Calculated properties

Er<sub>3</sub>Rh<sub>3</sub>Ga<sub>8</sub> (Immm) by DFT-r2SCAN => PDOS(E<sub>F</sub>) of erbium 5d orbitals per eV per atom of Er 0.57, PDOS(E<sub>F</sub>) of rhodium 4d orbitals per eV per atom of Rh 0.68, PDOS(E<sub>F</sub>) of gallium 4s orbitals per eV per atom of Ga 0.031, PDOS(E<sub>F</sub>) of gallium 4p orbitals per eV per atom of Ga 0.34
C36 Laves phase TaCo<sub>2</sub> by DFT-r2SCAN => intraband plasma frequency 2.20 eV, √⟨v_F²⟩ 1.32 ×10⁵ m/s, resistivity–mean free path product (ρλ) 15.1 ×10⁻¹⁶ Ω m², lowest Drude plasma frequency 1.99 eV, maximum plasma energy ħω_p 2.30 eV, ρλ product along the best axis 14.5 ×10⁻¹⁶ Ω m²
rubidium iron tetrafluoride (RbFeF<sub>4</sub>) (P4/mmm) by r2SCAN+U shifted to the HSE06 gap => photon energy hν at the 1 per micron onset of direct absorption 5.13 eV, calculated absorption edge offset above E<sub>g</sub> 0.22 eV, photon energy hν at the 10 per micron onset of direct absorption 5.87 eV, direct optical absorption coefficient α at λ = 589 nm 0.00 per μm, ideal PCE at 0.5 μm absorber thickness (direct transitions only) 0.0 %
Y<sub>3</sub>MgIn<sub>2</sub> (Cmmm) by DFT-r2SCAN => Bader partial charge averaged over Y sites 1.32 e, Bader partial charge averaged over Mg sites 0.00 e, Bader partial charge averaged over In sites -1.98 e